Mg4SnSb (P4/mmm, #123) by r²SCAN → plasma frequency 4.86 eV, vF,rms 7.68 ×10⁵ m/s, resistivity–mean free path product (ρλ) 16.6 ×10⁻¹⁶ Ω m², ωp,min 4.69 eV, largest principal value of ωp 4.94 eV, best-axis ρλ 16.0 ×10⁻¹⁶ Ω m²
SrCa2Cu2Ge2 (R-3m, #166) by r²SCAN → plasma frequency 2.04 eV, vF,rms 3.43 ×10⁵ m/s, resistivity–mean free path product (ρλ) 44.3 ×10⁻¹⁶ Ω m², ωp,min 1.76 eV, largest principal value of ωp 2.17 eV, best-axis ρλ 39.3 ×10⁻¹⁶ Ω m²